Computed values

At the DFT (PBE) level, AgCu3Cl4 (No. 215) shows a polycrystalline longitudinal sound velocity of 3.552 km/s, a transverse acoustic velocity v_T in polycrystalline form of 1.351 km/s and a Debye temperature derived from elastic moduli of 163.6 K. At the DFT (PBE) level, SnMg2SiP4 (No. 82) shows a polycrystalline longitudinal sound velocity of 6.064 km/s, a transverse acoustic velocity v_T in polycrystalline form of 3.272 km/s and a Debye temperature derived from elastic moduli of 380.8 K. At the PET-OMAD-S+D3(BJ) (machine-learned potential) level, zinc-blende CdS shows a polycrystalline longitudinal sound velocity of 4.141 km/s, a transverse acoustic velocity v_T in polycrystalline form of 1.763 km/s and a Debye temperature derived from elastic moduli of 205.6 K. Experiment gives CdS (P63mc) a longitudinal speed of sound of 4.5 km/s (300 K). Experiment gives CdS (hexagonal, class 6mm, P63mc) a transverse speed of sound of 1800 m/s (piezoelectrically stiffened shear mode v4D). Experiment gives CdS (wurtzite, P63mc) a Debye temperature of 219.32 K (from elastic constants). According to DFT (PBEsol), AlGa2As2Sb (No. 44) has a polycrystalline longitudinal sound velocity of 4.779 km/s, a transverse acoustic velocity v_T in polycrystalline form of 2.735 km/s and a Debye temperature derived from elastic moduli of 310.4 K. According to PET-MAD-S 1.6 (machine-learned potential), Si-I has a polycrystalline longitudinal sound velocity of 8.355 km/s, a transverse acoustic velocity v_T in polycrystalline form of 4.922 km/s and a Debye temperature derived from elastic moduli of 596.5 K. When Si (Fd-3m) is measured, the longitudinal speed of sound is 8.47 km/s, the transverse speed of sound is 5.4 km/s and the Debye temperature is 645 K (diamond, 300 K). According to DFT (PBEsol), CrPtSb2 (No. 164) has a polycrystalline longitudinal sound velocity of 3.887 km/s, a transverse acoustic velocity v_T in polycrystalline form of 1.950 km/s and a Debye temperature derived from elastic moduli of 239.6 K. According to PET-MAD-S 1.6 (machine-learned potential), Al5In2AsSbP5 (No. 8) has a polycrystalline longitudinal sound velocity of 5.692 km/s, a transverse acoustic velocity v_T in polycrystalline form of 3.206 km/s and a Debye temperature derived from elastic moduli of 371.4 K. According to MACE-MPA-0 (machine-learned potential), AlBSbP (No. 24) has a polycrystalline longitudinal sound velocity of 5.416 km/s, a transverse acoustic velocity v_T in polycrystalline form of 2.719 km/s and a Debye temperature derived from elastic moduli of 337.6 K.